DFT results

Q: What does ωB97M(2)//PBE0-D3(BJ) give for the gas-phase reaction [B(SiH3)3]2 → 2 B(SiH3)3 (remark: not checked against measurements)?
A: The dissociation enthalpy at 298 K is 223.4 kJ/mol.

Q: What does r²SCAN+rVV10//rev-vdW-DF2 give for SiI3 adsorbed on Mo(111) (remark: the same calculation in rev-vdW-DF2 missed its lab check; some starts fell apart, so it may be short-lived)?
A: The formation energy (against HI(g), SiH4(g) and H2(g)) is -5.89 eV.